free-standing (001) slab of polar orthorhombic (Pca21) HfO₂ with 3 cation layers, bulk P ∥ c, clean slab by r2SCAN on r2SCAN+rVV10 geometries (remark: not checked against measurements; includes the effect of the field from its faces' net charge; it may have no barrier to the lower form; only metastable) → excess energy per surface area (mean of both faces, relative to the crystal) 2.438 J/m², energy relative to the bulk monoclinic (P21/c) phase 1390.4 meV per cation
free-standing (101) slab of polar orthorhombic (Pca21) ZrO₂ with 8 cation layers, polar direction [001], 1×2 periodicity, adsorbed F⁻ (positive face) and F substituting for lattice O (negative face), each at 1 per 74 Å² cell by one-shot HSE06 on r2SCAN+rVV10 orbitals and geometries (remark: not checked against measurements; includes the effect of the field from its faces' net charge) → excess energy per surface area (mean of both faces, relative to the crystal and free HF and H2O at 0 K) 1.243 J/m², energy relative to the bulk monoclinic (P21/c) phase and free HF and H2O at 0 K 422.0 meV per cation, energy change from the bare film (per pair of charges put on the faces, taking up HF and giving off H2O, negative if favorable) -4.973 eV
free-standing (011) slab of polar orthorhombic (Pca21) Hf₀.₅Zr₀.₅O₂ with 8 cation layers, polar axis along c, alternating Hf and Zr planes, 2 OH⁻ adsorbed on the positive surface and 2 H⁺ on the negative surface per 37 Å² cell by PBEsol on r2SCAN+rVV10 geometries (remark: not checked against measurements; includes the effect of the field from its faces' net charge) → excess energy per surface area (mean of both faces, relative to the crystal and free H2O at 0 K) 0.961 J/m², energy relative to the bulk monoclinic (P21/c) phase and free H2O at 0 K 336.1 meV per cation